{"formula": "the gas-phase protolysis Sc(Me-amd)3 + CH3OH → Sc(Me-amd)2(CH3O) + HMe-amd", "case": "HMe-amd: N,N'-dimethylacetamidine, Me-amd: N,N'-dimethylacetamidinate", "xc": "transition-state theory with Eckart tunneling on r2SCAN-D4//ωB97X-D3(BJ)", "remark": "the same calculation in ωB97M-V missed its lab check on rates; overstated, as the saddle lies below the reactants", "decadic logarithm of the reaction rate constant in cm³ per molecule per second at 100 °C in the high-pressure limit": -9.4, "decadic logarithm of the reaction rate constant in cm³ per molecule per second at 200 °C in the high-pressure limit": -10.0, "decadic logarithm of the reaction rate constant in cm³ per molecule per second at 300 °C in the high-pressure limit": -10.9, "decadic logarithm of the reaction rate constant in cm³ per molecule per second at 400 °C in the high-pressure limit": -11.6}
{"formula": "gas-phase formation of HfH2(CH3O)2 and AlH2(CH3O) from HfH(CH3O)3 and AlH3 via ligand exchange", "xc": "transition-state theory with Eckart tunneling on ωB97M-V//ωB97X-D3(BJ)", "remark": "not checked against measurements; in ωB97M-V at 300 °C it's limited by the products' separation, so only an upper bound; overstated, as the saddle lies below the reactants; the pair may be trapped as a complex", "decadic logarithm of the reaction rate constant in cm³ per molecule per second at 100 °C in the high-pressure limit": -13.9, "decadic logarithm of the reaction rate constant in cm³ per molecule per second at 200 °C in the high-pressure limit": -12.4, "decadic logarithm of the reaction rate constant in cm³ per molecule per second at 300 °C in the high-pressure limit": -11.4, "decadic logarithm of the reaction rate constant in cm³ per molecule per second at 400 °C in the high-pressure limit": -10.9}
{"formula": "reaction of RhCl(CO)2 with CH3CH2OH to form Rh(CH3CH2O)(CO)2 and HCl in the gas phase", "xc": "transition-state theory with Eckart tunneling on PBE0-D3(BJ)//ωB97X-D3(BJ)", "remark": "the same calculation in ωB97M-V missed its lab check on rates", "decadic logarithm of the reaction rate constant in cm³ per molecule per second at 100 °C in the high-pressure limit": -19.7, "decadic logarithm of the reaction rate constant in cm³ per molecule per second at 200 °C in the high-pressure limit": -18.7, "decadic logarithm of the reaction rate constant in cm³ per molecule per second at 300 °C in the high-pressure limit": -18.1, "decadic logarithm of the reaction rate constant in cm³ per molecule per second at 400 °C in the high-pressure limit": -17.7}
{"formula": "gas-phase oxidative addition MoCp2 + GeH4 → MoH(GeH3)Cp2", "xc": "transition-state theory with Eckart tunneling on PW6B95-D3(BJ)//ωB97X-D3(BJ)", "remark": "the same calculation in ωB97M-V missed its lab check on rates; spin-contaminated; needs a change of spin, so may be far slower; another path, which needs no crossing of spins, may set the rate; may be far slower at low pressure", "log10 of the singlet-channel high-pressure limiting rate coefficient in cm³ molecule⁻¹ s⁻¹ at 100 °C": -16.2, "log10 of the singlet-channel high-pressure limiting rate coefficient in cm³ molecule⁻¹ s⁻¹ at 200 °C": -15.5, "log10 of the singlet-channel high-pressure limiting rate coefficient in cm³ molecule⁻¹ s⁻¹ at 300 °C": -14.9, "log10 of the singlet-channel high-pressure limiting rate coefficient in cm³ molecule⁻¹ s⁻¹ at 400 °C": -14.6}
{"formula": "gas-phase protolysis Ir(EtCp)(CO)2 + N2H4 → Ir(NH2NH)(CO)2 + EtCpH", "case": "EtCpH: 1-ethylcyclopentadiene", "xc": "transition-state theory with Eckart tunneling on r2SCAN-D4//ωB97X-D3(BJ)", "remark": "the same calculation in ωB97M-V missed its lab check on rates", "decadic logarithm of the reaction rate constant in cm³ per molecule per second at 100 °C in the high-pressure limit": -25.7, "decadic logarithm of the reaction rate constant in cm³ per molecule per second at 200 °C in the high-pressure limit": -23.4, "decadic logarithm of the reaction rate constant in cm³ per molecule per second at 300 °C in the high-pressure limit": -21.9, "decadic logarithm of the reaction rate constant in cm³ per molecule per second at 400 °C in the high-pressure limit": -20.8}
{"formula": "gas-phase insertion reaction of GeH2 with WF6 giving W(GeH2F)F5", "xc": "transition-state theory with Eckart tunneling on r2SCAN-D4//ωB97X-D3(BJ) (ωB97X-V for some structures)", "remark": "the same calculation in ωB97M-V missed its lab check on rates; may be far slower at low pressure", "decadic logarithm of the reaction rate constant in cm³ per molecule per second at 100 °C in the high-pressure limit": -13.7, "decadic logarithm of the reaction rate constant in cm³ per molecule per second at 200 °C in the high-pressure limit": -13.4, "decadic logarithm of the reaction rate constant in cm³ per molecule per second at 300 °C in the high-pressure limit": -13.3, "decadic logarithm of the reaction rate constant in cm³ per molecule per second at 400 °C in the high-pressure limit": -13.1}
{"formula": "gas-phase formation of NbH(CH3)2Cl2 and BH2CH3 from Nb(CH3)3Cl2 and BH3 via ligand exchange", "xc": "transition-state theory with Eckart tunneling on PBE0-D3(BJ)//ωB97X-D3(BJ)", "remark": "not checked against measurements; part of the path wasn't followed, so the barrier may be higher", "decadic logarithm of the reaction rate constant in cm³ per molecule per second at 100 °C in the high-pressure limit": -16.0, "decadic logarithm of the reaction rate constant in cm³ per molecule per second at 200 °C in the high-pressure limit": -15.3, "decadic logarithm of the reaction rate constant in cm³ per molecule per second at 300 °C in the high-pressure limit": -14.8, "decadic logarithm of the reaction rate constant in cm³ per molecule per second at 400 °C in the high-pressure limit": -14.4}
{"formula": "reaction of NbF3I2 with HI to form NbF2I3 and HF in the gas phase", "xc": "transition-state theory with Eckart tunneling on PBE0-D3(BJ)//ωB97X-D3(BJ)", "remark": "the same calculation in ωB97M-V missed its lab check on rates", "decadic logarithm of the reaction rate constant in cm³ per molecule per second at 100 °C in the high-pressure limit": -18.2, "decadic logarithm of the reaction rate constant in cm³ per molecule per second at 200 °C in the high-pressure limit": -17.3, "decadic logarithm of the reaction rate constant in cm³ per molecule per second at 300 °C in the high-pressure limit": -16.7, "decadic logarithm of the reaction rate constant in cm³ per molecule per second at 400 °C in the high-pressure limit": -16.2}
{"formula": "the gas-phase protolysis Ir(EtCp)(CO)2 + CH3OH → Ir(CH3O)(CO)2 + EtCpH", "case": "EtCpH: 1-ethylcyclopentadiene", "xc": "transition-state theory with Eckart tunneling on PBE0-D3(BJ)//ωB97X-D3(BJ)", "remark": "the same calculation in ωB97M-V missed its lab check on rates; part of the path wasn't followed, so the barrier may be higher", "decadic logarithm of the reaction rate constant in cm³ per molecule per second at 100 °C in the high-pressure limit": -30.4, "decadic logarithm of the reaction rate constant in cm³ per molecule per second at 200 °C in the high-pressure limit": -25.7, "decadic logarithm of the reaction rate constant in cm³ per molecule per second at 300 °C in the high-pressure limit": -23.1, "decadic logarithm of the reaction rate constant in cm³ per molecule per second at 400 °C in the high-pressure limit": -21.7}
{"formula": "gas-phase reaction MoCp2 + Si(OH)(NH2)3 → MoH(OSi(NH2)3)Cp2", "case": "second reactant: a molecular model of a silanol on nitride; surface modeled: silicon nitride", "xc": "transition-state theory with Eckart tunneling on PW6B95-D3(BJ)//ωB97X-D3(BJ)", "remark": "not checked against measurements; needs a change of spin, so may be far slower; another path, which needs no crossing of spins, may set the rate", "log10 of the singlet-channel high-pressure limiting rate coefficient in cm³ molecule⁻¹ s⁻¹ at 100 °C": -20.2, "log10 of the singlet-channel high-pressure limiting rate coefficient in cm³ molecule⁻¹ s⁻¹ at 200 °C": -19.5, "log10 of the singlet-channel high-pressure limiting rate coefficient in cm³ molecule⁻¹ s⁻¹ at 300 °C": -18.9, "log10 of the singlet-channel high-pressure limiting rate coefficient in cm³ molecule⁻¹ s⁻¹ at 400 °C": -18.5}
{"formula": "oxidative addition reaction Pt(CH3)2(CO)2 + HI → PtH(CH3)2I(CO)2 in the gas phase", "xc": "transition-state theory with Eckart tunneling on ωB97M-V//ωB97X-D3(BJ)", "remark": "this method missed its lab check on rates; may be far slower at low pressure", "decadic logarithm of the reaction rate constant in cm³ per molecule per second at 100 °C in the high-pressure limit": -25.2, "decadic logarithm of the reaction rate constant in cm³ per molecule per second at 200 °C in the high-pressure limit": -22.7, "decadic logarithm of the reaction rate constant in cm³ per molecule per second at 300 °C in the high-pressure limit": -21.1, "decadic logarithm of the reaction rate constant in cm³ per molecule per second at 400 °C in the high-pressure limit": -19.9}
{"formula": "the gas-phase protolysis SiHF2CH3 + HF → SiHF3 + CH4", "xc": "transition-state theory with Eckart tunneling on PBE0-D3(BJ)//ωB97X-D3(BJ)", "remark": "the same calculation in ωB97M-V missed its lab check on rates", "decadic logarithm of the reaction rate constant in cm³ per molecule per second at 100 °C in the high-pressure limit": -30.9, "decadic logarithm of the reaction rate constant in cm³ per molecule per second at 200 °C in the high-pressure limit": -27.3, "decadic logarithm of the reaction rate constant in cm³ per molecule per second at 300 °C in the high-pressure limit": -24.8, "decadic logarithm of the reaction rate constant in cm³ per molecule per second at 400 °C in the high-pressure limit": -23.1}
{"formula": "the gas-phase protolysis TiI4 + PH3 → Ti(PH2)I3 + HI", "xc": "transition-state theory with Eckart tunneling on PBE0-D3(BJ)//ωB97X-D3(BJ)", "remark": "the same calculation in ωB97M-V missed its lab check on rates", "decadic logarithm of the reaction rate constant in cm³ per molecule per second at 100 °C in the high-pressure limit": -30.4, "decadic logarithm of the reaction rate constant in cm³ per molecule per second at 200 °C in the high-pressure limit": -26.7, "decadic logarithm of the reaction rate constant in cm³ per molecule per second at 300 °C in the high-pressure limit": -24.1, "decadic logarithm of the reaction rate constant in cm³ per molecule per second at 400 °C in the high-pressure limit": -22.3}
{"formula": "gas-phase formation of SiCl2(CH3)2 and AlH(CH3)2 from SiHCl2CH3 and Al(CH3)3 via ligand exchange", "xc": "transition-state theory with Eckart tunneling on ωB97M-V//ωB97X-D3(BJ)", "remark": "not checked against measurements", "decadic logarithm of the reaction rate constant in cm³ per molecule per second at 100 °C in the high-pressure limit": -28.2, "decadic logarithm of the reaction rate constant in cm³ per molecule per second at 200 °C in the high-pressure limit": -25.6, "decadic logarithm of the reaction rate constant in cm³ per molecule per second at 300 °C in the high-pressure limit": -23.8, "decadic logarithm of the reaction rate constant in cm³ per molecule per second at 400 °C in the high-pressure limit": -22.6}
{"formula": "gas-phase oxidative addition WCp2 + HF → WHCp2F", "xc": "transition-state theory with Eckart tunneling on r2SCAN-D4//ωB97X-D3(BJ)", "remark": "the same calculation in ωB97M-V missed its lab check on rates; needs a change of spin, so may be far slower; may be far slower at low pressure; a path in another spin may be far faster; strong spin-orbit coupling is left out", "log10 of the high-pressure-limit rate constant (cm³ molecule⁻¹ s⁻¹) for the triplet pathway at 100 °C": -18.3, "log10 of the high-pressure-limit rate constant (cm³ molecule⁻¹ s⁻¹) for the triplet pathway at 200 °C": -17.1, "log10 of the high-pressure-limit rate constant (cm³ molecule⁻¹ s⁻¹) for the triplet pathway at 300 °C": -16.3, "log10 of the high-pressure-limit rate constant (cm³ molecule⁻¹ s⁻¹) for the triplet pathway at 400 °C": -15.7}
{"formula": "the gas-phase abstraction Ru(cod)(CO)3 + O → Ru(cyclo[CH2CH2CHCHCH2CHCHCH])(CO)3 + OH", "case": "cod: 1,5-cyclooctadiene", "xc": "transition-state theory with Eckart tunneling on PBE0-D3(BJ)//ωB97X-D3(BJ)", "remark": "not checked against measurements; in ωB97M-V at 300 °C it's limited by collisions, so only an upper bound; overstated, as the saddle lies below the reactants; the pair may be trapped as a complex", "decadic logarithm of the reaction rate constant in cm³ per molecule per second at 100 °C in the high-pressure limit": -9.2, "decadic logarithm of the reaction rate constant in cm³ per molecule per second at 200 °C in the high-pressure limit": -9.2, "decadic logarithm of the reaction rate constant in cm³ per molecule per second at 300 °C in the high-pressure limit": -9.2, "decadic logarithm of the reaction rate constant in cm³ per molecule per second at 400 °C in the high-pressure limit": -9.1}